DFT results

Formula  Space group  Case  Theory  Result  measured
Pb$_4$Sn$_2$Sb$_2$O$_{13}$  C222$_1$, No. 20  -  r2SCAN  formation energy -1.61 eV per atom  -
CaMg(O$_2$)$_2$  R-3, No. 148  -  r2SCAN+rVV10  formation energy -1.99 eV per atom  -
Be2SiC2  P42/nmc  -  r2SCAN  TD-DFT optical penetration depth δ$_p$ at λ = 30.4 nm 57.6 nm; TD-DFT optical penetration depth δ$_p$ at λ = 58.4 nm 9.4 nm; TDDFT reflectance at 30.4 nm 0.89 %; TDDFT reflectance at 58.4 nm 39.0 %  -
Ra2YBiO6  Fm-3m  temperature: 300  r2SCAN  r2SCAN BTE lattice thermal conductivity along c at 300 K 3.80 W/mK  -
KFePtO4  Pmmn  -  r2SCAN+U  bulk modulus 77 GPa  -
KGeH$_3$  Pnma, No. 62  -  HSE06  theoretical min. direct gap 3.74 eV  -
NdAg2Zn2As3O12  I41/acd, no. 142  -  r2SCAN  formation energy -1.59 eV per atom  -
NiCuAl$_2$  Fm-3m, No. 225  -  r2SCAN  300 K resistivity of 8-nm-wide square nanowires calculated with the r²SCAN functional 15.7 uOhm cm  -
Zn$_4$Sb$_2$Te$_3$  P-4, No. 81  -  r2SCAN+rVV10  formation energy -0.34 eV per atom  -
CsNbB2O6  Pmn21  -  r2SCAN  bulk modulus 57 GPa  -
chalcopyrite ZnSiP$_2$  -  -  r2SCAN  crystal density 3.41 g cm⁻³; E$_{hull}$ (compound itself excluded from the hull) -156 meV/atom; atomization energy per atom 3.63 eV per atom  density 3.35 g/cm³ (chalcopyrite, pycnometric)
PbSb$_2$B$_6$N$_6$Te  P3, No. 143  -  rev-vdW-DF2  crystal density 4.60 g cm⁻³; E$_{hull}$ (compound itself excluded from the hull) 44 meV/atom  -